Calculated properties

Compound & Space group & System & Functional & Difference in total cell magnetic moment (with minus without one interstitial P atom) [Bohr magnetons] \\
\hline
ZrNbC2 & R-3m & interstitial P & r2SCAN & 0.00 \\
rhombohedral Sc$_{3}$Zr$_{5}$N$_{8}$ & R-3m & P interstitial & r2SCAN & 0.00 \\
orthorhombic Ti$_{4}$GaN$_{2}$ & Cmcm & P interstitial & r2SCAN & 0.00 \\
cubic Zr$_{3}$Ta$_{3}$N & Fd-3m & P interstitial & r2SCAN & 0.00 \\
C49 HfSi$_{2}$ & Cmcm & P interstitial & r2SCAN & 0.00 \\
monoclinic Pd$_{3}$Te$_{4}$ & C2/m & P interstitial & r2SCAN & 0.00 \\
orthorhombic Nb$_{3}$AlC & Cmcm & P interstitial & r2SCAN & 0.00 \\
Hf4CN3 & R-3m & interstitial P & r2SCAN & 0.00 \\